{"compound": "InNbS2", "space_group": "P-6m2", "system": "r2SCAN-relaxed structure", "method": "r²SCAN + SOC + Boltzmann transport with a constant mean free path", "remark": "not checked against measurements", "transverse orbital magnetoresistance Δρ/ρ (averaged over three axes, with field times mean free path at 100 T nm) [%]": 1.3, "transverse orbital magnetoresistance Δρ/ρ (averaged over three axes, with field times mean free path at 1000 T nm) [%]": 41, "longitudinal orbital magnetoresistance Δρ/ρ (averaged over three axes, with field times mean free path at 100 T nm) [%]": 0.37, "longitudinal orbital magnetoresistance Δρ/ρ (averaged over three axes, with field times mean free path at 1000 T nm) [%]": 7.8}
{"compound": "Heusler YPd2In", "system": "r2SCAN-relaxed structure", "method": "r²SCAN + SOC + Boltzmann transport with a constant mean free path", "remark": "not checked against measurements; the lattice has imaginary phonons at 295 K in one or more functionals", "transverse orbital magnetoresistance Δρ/ρ (averaged over three axes, with field times mean free path at 100 T nm) [%]": 1.2, "transverse orbital magnetoresistance Δρ/ρ (averaged over three axes, with field times mean free path at 1000 T nm) [%]": 34, "longitudinal orbital magnetoresistance Δρ/ρ (averaged over three axes, with field times mean free path at 100 T nm) [%]": 0.50, "longitudinal orbital magnetoresistance Δρ/ρ (averaged over three axes, with field times mean free path at 1000 T nm) [%]": 12}